Simulation summary

Within DFT (r2SCAN), crystalline InGaZnO4 (R3m) at a substitutional La doping level of 1.4×10²¹/cm³ (Zn-site fraction 11.1%) (crystal with Ga and Zn in separate layers, periodic array of neutral dopants, at the undoped r2SCAN lattice, no spin-orbit coupling) (remark: not checked against measurements) is found to have an E_F relative to the CB edge (undoped host, equal number of excess electrons, jellium countercharge) of 1.344 eV.
α-Ga2O3 (R-3c) with 1.04 % of the O atoms substituted by Cl, i.e. 6.5×10²⁰ Cl per cm³ (periodic array of neutral dopants, at the undoped r2SCAN lattice, no spin-orbit coupling) was studied in LAK on r2SCAN geometries (remark: not checked against measurements), where its E_F − E_C equals 0.860 eV.
Sn-doped InN (P63mc, 6.25% of In sites substituted, 2.0×10²¹ cm⁻³) (periodic array of neutral dopants, at the undoped r2SCAN lattice, no spin-orbit coupling) was studied in LAK on r2SCAN geometries (remark: not checked against measurements), where its rigid-band E_F − E_CBM of the pure host at equal electron concentration equals 2.016 eV and its DOS at the Fermi level in the rigid-band approximation (undoped host, same electron density) equals 2.9e+21 per eV per cm³.
SnO2 (P42/mnm) with I on 2.08% of the O sites (1.1×10²¹ cm⁻³) (periodic array of neutral dopants, at the undoped r2SCAN lattice, site symmetry m, no spin-orbit coupling) was studied in TASK on r2SCAN geometries (remark: not checked against measurements; another form is close in energy, and other methods may prefer it), where its rigid-band E_F − E_CBM of the pure host at equal electron concentration equals 1.210 eV and its DOS at the Fermi level in the rigid-band approximation (undoped host, same electron density) equals 1.8e+21 per eV per cm³.
Within TASK on r2SCAN geometries, R3m InGaZnO4 with W substituted for 6.25% of the Zn atoms (7.7×10²⁰ cm⁻³) (crystal with Ga and Zn in separate layers, periodic array of neutral dopants, at the undoped r2SCAN lattice, site symmetry 3m, no spin-orbit coupling) (remark: not checked against measurements) is found to have a rigid-band E_F − E_CBM of the pure host at equal electron concentration of 1.326 eV and a DOS at the Fermi level in the rigid-band approximation (undoped host, same electron density) of 2.2e+21 per eV per cm³.
silicon-doped InAlP2 (P-4m2) containing 3.4×10²⁰ cm⁻³ of substitutional Si_Al (3.12% of that sublattice) (ordered alloy, periodic array of neutral dopants, at the undoped r2SCAN lattice, no spin-orbit coupling) was studied in DFT (r2SCAN) (remark: not checked against measurements; the sampled k-points may miss some valleys), where its E_F − E_C equals 0.158 eV.
In2O3 (cubic, Ia-3) with a substitutional Si content of 4.8×10²⁰/cm³ (1.56% of In lattice sites) (periodic array of neutral dopants, site beside 6 O, at the undoped r2SCAN lattice, site symmetry -3, no spin-orbit coupling) was studied in DFT (r2SCAN) (remark: not checked against measurements; another form is close in energy, and other methods may prefer it), where its E_F relative to the CB edge (undoped host, equal number of excess electrons, jellium countercharge) equals 0.846 eV.
Within HSE06 on r2SCAN geometries, α-Ga2O3 (R-3c) with Hf on 3.12% of the Ga sites (1.3×10²¹ cm⁻³) (periodic array of neutral dopants, at the undoped r2SCAN lattice, no spin-orbit coupling) (remark: not checked against measurements) is found to have an E_F relative to the CB edge (undoped host, equal number of excess electrons, jellium countercharge) of 1.335 eV.
Within HSE06 on r2SCAN geometries, F-43m BP containing 6.7×10²⁰ cm⁻³ of Se_P defects (1.56% of P sites) (periodic array of neutral dopants, at the undoped r2SCAN lattice, no spin-orbit coupling) (remark: not checked against measurements) is found to have an E_F relative to the CB edge (undoped host, equal number of excess electrons, jellium countercharge) of 0.201 eV.
silicon-doped GaAlAs2 (P-4m2) containing 3.4×10²⁰ cm⁻³ of substitutional Si_Al (3.12% of that sublattice) (ordered alloy, periodic array of neutral dopants, at the undoped r2SCAN lattice, no spin-orbit coupling) was studied in LAK on r2SCAN geometries (remark: not checked against measurements; the sampled k-points may miss some valleys), where its E_F − E_C equals 0.305 eV.
Within LAK on r2SCAN geometries, c-ZnS:Al (F-43m) with Al_Zn on 6.25% of Zn sites, 1.6×10²¹ cm⁻³ (periodic array of neutral dopants, at the undoped r2SCAN lattice, no spin-orbit coupling) (remark: not checked against measurements; the Fermi level is uncertain; the sampled k-points may miss some valleys) is found to have an E_F − E_C of 1.048 eV.
Within LAK on r2SCAN geometries, AlP (F-43m) at 6.25% Te occupancy of the P site (1.5×10²¹ Te atoms per cm³) (periodic array of neutral dopants, at the undoped r2SCAN lattice, no spin-orbit coupling) (remark: not checked against measurements) is found to have an E_F relative to the CB edge (undoped host, equal number of excess electrons, jellium countercharge) of 0.479 eV.